GGA-PBE run on TiSiC₂ (P6₃mc), in the MoSiC₂ lattice finished: average nearest-neighbor distance = 1.933 angstrom, mean distance between the titanium site and the 4 closest atoms = 2.040 angstrom
PBE+D3(BJ) run on InS (R3m), in the InSe lattice finished: average nearest-neighbor distance = 2.583 angstrom, mean distance between the sulfur site and the 3 closest atoms = 2.583 angstrom
r²SCAN+D3(BJ) run on H₂SeO₄ (P2₁2₁2₁), under uniaxial strain of +1% in the [010] direction, other dimensions fixed finished: average nearest-neighbor distance = 1.261 angstrom, min. O–1NN distance = 1.010 angstrom, longest O–X distance (X = first-shell neighbor) = 1.624 angstrom
GGA-PBEsol run on RbZrBr₃ (P6₃/mmc), shear strain of +1.5% between the [1-100] and [11-20] directions finished: average nearest-neighbor distance = 2.922 angstrom, min. Br–1NN distance = 2.761 angstrom, longest Br–X distance (X = first-shell neighbor) = 2.769 angstrom
GGA-PBEsol run on TiSnS4, sheet finished: average nearest-neighbor distance = 2.460 angstrom, vertical height h between the lowest and highest atoms = 2.897 angstrom, lattice parameter a = 3.506 angstrom, b-axis length = 6.194 angstrom, mean distance between the titanium site and the 6 closest atoms = 2.444 angstrom
r²SCAN run on Pb₃Zn₃S₅Te (P3m1), in the Cd₃Zn₃S₅Te lattice finished: average nearest-neighbor distance = 2.376 angstrom, mean distance between the lead site and the 4 closest atoms = 2.695 angstrom
GGA-PBEsol run on Sr2HfRuO6 (I4/m), +2% biaxial strain in the (100) plane, other dimensions held finished: average nearest-neighbor distance = 2.137 angstrom, min. Hf–1NN distance = 2.060 angstrom, longest Hf–X distance (X = first-shell neighbor) = 2.083 angstrom
r²SCAN run on ordered SnS₀.₅Se₀.₅ (R-3m), in the Pb₂SSe lattice finished: average nearest-neighbor distance = 3.019 angstrom, mean distance between the tin site and the 6 closest atoms = 3.038 angstrom
GGA-PBE run on VFe₂Sn (I4/mmm), under biaxial strain of +1.5% in the (100) plane, other dimensions fixed finished: average nearest-neighbor distance = 2.618 angstrom, min. V–1NN distance = 2.616 angstrom, longest V–X distance (X = first-shell neighbor) = 3.076 angstrom
GGA-PBE run on TiNbRu2 (Pmma), +2% biaxial strain in the (001) plane, other dimensions held finished: average nearest-neighbor distance = 2.679 angstrom, min. Ru–1NN distance = 2.644 angstrom, longest Ru–X distance (X = first-shell neighbor) = 3.141 angstrom
GGA-PBE run on ZrNb₅ (P2/m), under uniaxial strain of +1.5% in the [010] direction, other dimensions fixed finished: average nearest-neighbor distance = 2.846 angstrom, min. Zr–1NN distance = 2.936 angstrom, longest Zr–X distance (X = first-shell neighbor) = 3.421 angstrom
PBE+D3(BJ) run on ordered W₀.₇₅Mo₀.₂₅S₂ (Imm2), under uniaxial strain of +2% in the [100] direction, other dimensions fixed finished: average nearest-neighbor distance = 2.403 angstrom, min. W–1NN distance = 2.397 angstrom, longest W–X distance (X = first-shell neighbor) = 2.418 angstrom
GGA-PBE run on Hg₂ZnSSe₂ (Cm), in the Cd₂ZnSSe₂ lattice finished: average nearest-neighbor distance = 2.468 angstrom, mean distance between the mercury site and the 4 closest atoms = 2.646 angstrom
GGA-PBE run on HfB₂ (P6/mmm), in the TiB₂ lattice finished: average nearest-neighbor distance = 1.961 angstrom, mean distance between the hafnium site and the 12 closest atoms = 2.380 angstrom
GGA-PBE run on TiPtSi (Pnma), under biaxial strain of +1.6% in the (001) plane, other dimensions fixed finished: average nearest-neighbor distance = 2.502 angstrom, min. Ti–1NN distance = 2.667 angstrom, longest Ti–X distance (X = first-shell neighbor) = 3.423 angstrom
GGA-PBE run on Ni₂SiAl (P4/mmm), in the Ni₂GaAl lattice finished: average nearest-neighbor distance = 2.516 angstrom, mean distance between the silicon site and the 8 closest atoms = 2.516 angstrom
r²SCAN run on HfZr₂N₃ (C2/m), under uniaxial strain of -3% in the [001] direction, other dimensions fixed finished: average nearest-neighbor distance = 2.232 angstrom, min. Zr–1NN distance = 2.236 angstrom, longest Zr–X distance (X = first-shell neighbor) = 2.326 angstrom
GGA-PBEsol run on Ba₂YTaF₁₂ (C222), under uniaxial strain of +2% in the [010] direction, other dimensions fixed finished: average nearest-neighbor distance = 2.145 angstrom, min. Ba–1NN distance = 2.634 angstrom, longest Ba–X distance (X = first-shell neighbor) = 3.123 angstrom
LDA run on Ga₃P₂As (P3m1), in the Al₃P₂As lattice finished: average nearest-neighbor distance = 2.363 angstrom, mean distance between the gallium site and the 4 closest atoms = 2.381 angstrom
GGA-PBEsol run on TiPd₂Mg (P4/mmm), in the TiPd₂Zn lattice finished: average nearest-neighbor distance = 2.666 angstrom, mean distance between the magnesium site and the 10 closest atoms = 2.716 angstrom
GGA-PBE run on In₂CO (P4/mmm), under biaxial strain of +2% in the (001) plane, other dimensions fixed finished: average nearest-neighbor distance = 2.324 angstrom, min. C–1NN distance = 2.324 angstrom, longest C–X distance (X = first-shell neighbor) = 2.480 angstrom
GGA-PBEsol run on CoNi3GeSi3 (Pm), on the lattice of PdNi3GeSi3 finished: average nearest-neighbor distance = 2.303 angstrom, mean distance between the cobalt site and the 10 closest atoms = 2.516 angstrom
LDA run on PdGeAs (F-43m), in the NiGeAs lattice finished: average nearest-neighbor distance = 2.463 angstrom, mean distance between the palladium site and the 8 closest atoms = 2.463 angstrom
GGA-PBEsol run on Ba₂NbTiO₆ (P4/mmm), shear strain of +3.6% between the [100] and [001] directions finished: average nearest-neighbor distance = 2.164 angstrom, min. Ti–1NN distance = 2.017 angstrom, longest Ti–X distance (X = first-shell neighbor) = 2.019 angstrom
GGA-PBEsol run on ordered SnGe₀.₅Si₁.₅N₄ (Pm), under biaxial strain of -3% in the (001) plane, other dimensions fixed finished: average nearest-neighbor distance = 1.769 angstrom, min. Ge–1NN distance = 1.805 angstrom, longest Ge–X distance (X = first-shell neighbor) = 1.838 angstrom
GGA-PBE run on CuI, two-dimensional structure, -1.5% in-plane uniaxial strain perpendicular to the shortest lattice vector finished: average nearest-neighbor distance = 2.676 angstrom, vertical height h between the lowest and highest atoms = 3.456 angstrom, min. I–1NN distance = 2.676 angstrom, longest I–X distance (X = first-shell neighbor) = 2.679 angstrom
r²SCAN run on Ba2TiSnO6 (P4/mmm), +2% biaxial strain in the (110) plane, other dimensions held finished: average nearest-neighbor distance = 2.202 angstrom, min. Ti–1NN distance = 1.977 angstrom, longest Ti–X distance (X = first-shell neighbor) = 2.080 angstrom
GGA-PBE run on SnSe (Fm-3m), in the CdSe lattice finished: average nearest-neighbor distance = 2.874 angstrom, mean distance between the tin site and the 6 closest atoms = 2.874 angstrom
PBE+D3(BJ) run on NbWSe₄ (P-6m2), under biaxial strain of +3.6% in the (0001) plane, other dimensions fixed finished: average nearest-neighbor distance = 2.589 angstrom, min. Se–1NN distance = 2.574 angstrom, longest Se–X distance (X = first-shell neighbor) = 2.604 angstrom
GGA-PBE run on ordered Ca₀.₅Sr₀.₅HfO₃ (Pmm2), in the CaSrTi₂O₆ lattice finished: average nearest-neighbor distance = 2.056 angstrom, mean distance between the hafnium site and the 5 closest atoms = 1.961 angstrom
GGA-PBE run on ordered HfGe₀.₅Si₀.₅O₄ (I-4), under biaxial strain of +3% in the (110) plane, other dimensions fixed finished: average nearest-neighbor distance = 1.814 angstrom, min. Ge–1NN distance = 1.808 angstrom, longest Ge–X distance (X = first-shell neighbor) = 1.817 angstrom
GGA-PBEsol run on Fe2C (Pnnm), +3% biaxial strain in the (100) plane, other dimensions held finished: average nearest-neighbor distance = 1.937 angstrom, min. C–1NN distance = 1.937 angstrom, longest C–X distance (X = first-shell neighbor) = 1.960 angstrom